Computed values

K2NiF4-type rubidium tetrafluorozincate; DFT (PBEsol); electron effective mass: 0.48 m_0